First-principles data

Crystal; Symmetry; Method; ΔEf [eV per atom]
yttrium oxytelluride (Y2O2Te); P-3m1; r²SCAN; -3.2